Computed values

When a neutral In interstitial in CuIn2O4 (Fd-3m) (28-atom cell) is calculated with r2SCAN (remark: doubtful), the electronic DOS in a window of about ±0.4 eV centered on the Fermi energy is 0.154 states/eV per atom and the spin polarisation near the Fermi level is -85.56 %.
When the (100) surface of IrCoSi2 (P21) (13.7 Å film) is calculated with PBE (remark: doubtful: it includes the strain energy of another functional's geometry), the specific surface energy is 2.14 J/m².
When alpha-quartz germanium(IV) oxide is calculated with PBEsol (remark: doubtful), the m_h* (harmonic average over directions) is 5.213 m_0.
When Cu substituting for Co (site 1 of 2) in Co3NiSi8 (Pmmm) (1 in 6) is calculated with PBE, the unit cell dimension a is 3.819 Å, the cell length b is 5.394 Å, the lattice parameter c is 7.614 Å, the ⟨d⟩ from the doped site to its 8 NNs is 2.396 Å and the relative change in volume per atom is 1.346 %.
We ran PBE on an ultrathin sheet of SnGe3S4 (remark: doubtful) and found that its CBM depth below vacuum is 3.42 eV.
When a (010)-oriented PtNiGeSi surface (Pmc21) (film thickness 11.9 Å) is calculated with r2SCAN, the D(E_F) is 0.471 states/eV per atom.
We ran revPBE+D3(BJ) on Ga3AlN2AsP (Cm) (remark: doubtful: it includes the strain energy of another functional's geometry) and found that its alloy formation enthalpy from the Cmm2 parent compounds Ga3AlN2P2 and Ga3AlN2As2 is 3.000 meV atom⁻¹.
We ran PBE+D3(BJ) on P substituting for Se (P_Se) (site 1 of 4) in SnPtS2Se2 (P3m1) (1/12 substitution) (remark: doubtful) and found that its substitution energy E_sub is 0.63 eV.
We ran PBE on a neutral N monovacancy (V_N) (site 2 of 2) in δ-molybdenum mononitride (P63mc) (32-atom supercell, Mo-rich conditions) and found that its defect formation energy is 0.89 eV.
We ran PBEsol on Ti substituting for Sn (Ti_Sn) (site 2 of 3) in Sn3GeO8 (P2) (1/6 substitution) and found that its substitution energy E_sub is -4.24 eV.
We ran PBE on IrAl2 (P4/mmm) and found that its electronic DOS in a window of about ±0.4 eV centered on the Fermi energy is 0.327 states/eV per atom.
When a neutral S monovacancy (V_S) in zirconium sulfocarbide MAX phase (32-atom cell, chemical potentials of the pure elements) is calculated with r2SCAN, the defect formation energy is 4.51 eV.